Simulation summary

With LDA, we obtain for SnCdMgS3 [P3m1] a formation energy per atom of -0.9 eV atom⁻¹.